Simulation summary

| Compound | Space group | Case | Theory | Remark | Result | experiment |
|---|---|---|---|---|---|---|
| AgCuIn4 | I422 | - | PBE | - | density of electronic states g(E) within roughly 0.4 eV on either side of the Fermi level 0.359 states/eV per atom | - |
| MnFeP2S6 | C2 | - | rev-vdW-DF2 | - | calculated band gap Eg 0.00 eV | - |
| ordered AlSb0.75P0.25 | P-42m | neutral P_Al, biaxial ε∥ = -1% on (001), 32 atoms/cell | HSE06@PBE | doubtful: the step to a band edge, which was taken from another method's bands, may not hold here | calculated largest energy gap near the Fermi level 0.993 eV; calculated ε(lowest unoccupied) − ε(highest occupied) 0.993 eV | - |
| LiAg3 | I4/mmm | Ni_Ag (site 1 of 2), doped with 4.17% nickel | PBEsol | - | a 3.933 Å; cell length c 8.133 Å; average bond length at the dopant site (12 nearest neighbors) 2.756 Å; change in cell volume per atom -1.568 % | - |
| Pt4GeSi3 | Pm | - | LAK | - | density of electronic states g(E) within roughly 0.4 eV on either side of the Fermi level 0.223 states/eV per atom | - |
| La2Y2N3F3 | Pm | - | PBE | - | volume 17.3 Å^3/atom | - |
| cubic inverse perovskite Ca3GeO | - | - | PBE | - | compression modulus 57 GPa | - |
| NiTi2 | Fm-3m | neutral B_i, 24-atom supercell | PBEsol | - | degree of spin polarisation around EF 4.22 % | - |
| rock-salt sodium bromide | Fm-3m | (110) surface plane, film thickness 8.4 Å | HSE06@PBE | - | calculated minimum vertical band gap 4.825 eV | bulk NaBr (rock-salt, Fm-3m): band gap 7.5 eV (approximate) |
| TaNbW2SeS7 | Pm | - | PET-OMat-S (machine-learned potential) | doubtful: it includes the strain energy of another functional's geometry | enthalpy of formation -0.88 eV per atom | - |
| bismuth selenoiodide | Pnma | (010) surface plane, film thickness 8.4 Å | PBE | - | γ_surf 0.18 J/m2 | - |
| InGa2As3 | Imm2 | (100) surface, 10.2 Å film | PBEsol | - | ionization potential (IP) 4.92 eV | - |